| Crystal | Symmetry | System | measured | Functional | Remark | Result |
|---|---|---|---|---|---|---|
| CuSiSO<sub>2</sub> | Pmc2<sub>1</sub> | 1 GPa | - | HSE06+D3(BJ) | doubtful | computed band gap 0.65 eV |
| LiLaTe<sub>2</sub> | P-3m1 | - | - | PBEsol+D3(BJ)+SOC | - | computed direct band gap 1.185 eV |
| PbGe<sub>5</sub> | Imm2 | - | - | DFT-LDA | - | softest optical mode frequency at q = 0 (negative if unstable) 51.01 cm^-1 |
| Nb<sub>2</sub>Al<sub>3</sub> | Fdd2 | - | - | hybrid DFT (HSE06) | - | computed band gap 0.00 eV |
| VHf<sub>2</sub>S<sub>3</sub>Se<sub>3</sub> | P3m1 | - | - | rVV10 | - | net spin moment 0.12 Bohr magnetons per atom |
| AlGaSeS | Pm | - | - | BLYP+D3(BJ) | - | harmonic mean of the directional hole effective masses 0.341 mₑ; Hill-averaged shear modulus G<sub>H</sub> 22.95 GPa; modulus of elasticity (Hill average) 57.89 GPa; maximum zone-centre phonon frequency ω<sub>max</sub> of the modelled cell 429.1 cm^-1; ΔH<sub>mix</sub> relative to Ga<sub>2</sub>SeS (P2/m) and Al<sub>2</sub>SeS (P2/m) -27.39 meV atom⁻¹; ν (Hill average) 0.261 |
| ZrWSe<sub>2</sub>Te<sub>2</sub> | P2/m | - | - | hybrid DFT (HSE06) | - | electronic density of states near the Fermi level (within about 0.2 eV) 0.445 states/eV per atom |
| RuPt2CuAl2 | P-4m2 | - | - | PET-MAD-S 1.6 (machine-learned potential) | - | ΔH<sub>f</sub> -0.27 eV per atom |
| ordered K<sub>0.5</sub>Na<sub>0.5</sub>TaO<sub>3</sub> | Fm-3m | - | - | DFT (PBEsol) | - | ⟨ε<sub>∞</sub>⟩ 5.407; zero-frequency electronic refractive index (directional average) 2.325; extraordinary minus ordinary refractive index 0.000; softest optical mode frequency at q = 0 (negative if unstable) -29.71 cm^-1 |
| delafossite ScCuO<sub>2</sub> | R-3m | - | - | DFT (r2SCAN) | without LO-TO splitting | highest phonon wavenumber at q = 0 (without LO–TO splitting) 700 cm^-1 |
| BeHg<sub>3</sub>Te<sub>4</sub> | P-43m | - | - | r²SCAN+SOC | - | mean atomic volume 31.5 A^3/atom |
| GaCl | Cmcm | uniaxial [001] strain of -0.8% | - | HSE06+D3(BJ) | doubtful: it relaxed to a cell whose proportions differ from the given one's by over 8% | computed band gap 1.46 eV |
| GaAuBi<sub>2</sub> | R3m | - | - | vdW-DF | - | stiffness matrix element C13 30.05 GPa; stiffness matrix element C33 49.73 GPa; stiffness matrix element C44 2.51 GPa; ν (Hill average) 0.443; longitudinal wave speed c<sub>L</sub> in a polycrystal 2.219 km/s; transverse wave speed c<sub>T</sub> in a polycrystalline solid 0.712 km/s |
| t-ZrO<sub>2</sub> | - | applied [100]–[001] shear of +3% | unstrained ZrO2 (tetragonal, P42/nmc): static permittivity = 26 (ceramic, 298 K, at 100 kHz) | DFT (PBEsol) | - | static dielectric constant ε<sub>0</sub> 47.9 |
| RbKAuAs | Ama2 | - | - | DFT (PBEsol) | doubtful | harmonic mean of the directional hole effective masses 1.628 mₑ |
| HfSnSe2Te2 | P-3m1 | - | - | HSE06+D3(BJ) | - | ΔH<sub>f</sub> -0.71 eV per atom |